transgranular (lattice) diffusion of Pt in fcc Rh; PBEsol (remark: the same calculation in r2SCAN missed its lab check); migration barrier of the pair of substitutional Pt and a vacancy on Rh sites 2.05 eV
Pt diffusion along the coincidence-site-lattice interface between Rh(111) and Al-terminated α-Al2O3(0001), domain-matched at 3:1 surface unit cells, 30° twist, Al2O3 carrying strains of -2.2% and -2.2%; r2SCAN (remark: this method missed its lab check; an idealized interface; the cell's two interfaces act on each other across the thin layer); migration barrier of the pair of substitutional Pt and a vacancy on Rh sites (along [-101]) 1.67 eV; migration barrier of the pair of substitutional Pt and a vacancy on Rh sites (along [1-21]) 1.67 eV